At the transition-state theory on r2SCAN+rVV10 level, a single Rh adatom at a densely packed step edge of Au(100) (remark: this method missed its lab check on barriers; the adatom is metastable, as it's lower once it enters or rearranges the surface; functionals disagree on its spin) shows an on-terrace surface-diffusion hopping rate per path at 25 °C of 3e-06 s⁻¹, an on-terrace surface-diffusion hopping rate per path at 100 °C of 0.013 s⁻¹, an on-terrace surface-diffusion hopping rate per path at 250 °C of 190 s⁻¹ and an on-terrace surface-diffusion hopping rate per path at 400 °C of 37000 s⁻¹.